DFT results

compound  symmetry  case  functional  volume [Å³/atom]
tetragonal LaPdGa₅  #123  -  MS1  19.5
orthorhombic Hf₂Nb₂CN₂  #44  -  HISS  12.6
orthorhombic CuAg  #59  -  r2SCAN+SOC  14.6
tetragonal BeTe  #136  -  PBEsol  23.2
cubic MgCu₃B  #221  -  PBEsol  12.3
trigonal Pd₂In₃  #164  -  rMS-RPBEl  20.1
orthorhombic Nb₈AsP₇  #35  -  r2SCAN+rVV10  16.1
AgPt2Zn  I-4m2  -  r²SCAN  15.3
orthorhombic MgScPdZn  #44  -  SevenNet-0 (machine-learned potential)  17.6
rhombohedral Zr₂GaAl₃  #166  -  HSE06  17.3
tetragonal MgLa₃Y₂  #123  -1.5% axial strain in the [110] direction  PBEsol  31.8
rhombohedral K₃AuS₂  #167  -  LDA  29.2
orthorhombic MoRu₃Al₂  #65  -  r²SCAN  13.8
Y2AgGa  Amm2  -  MACE-MPA-0 (machine-learned potential)  24.5
tetragonal Zr₆CB₅  #123  -  SevenNet-l3i5 (machine-learned potential)  14.5
BaCaSn3O8  Cm  -  r²SCAN  15.0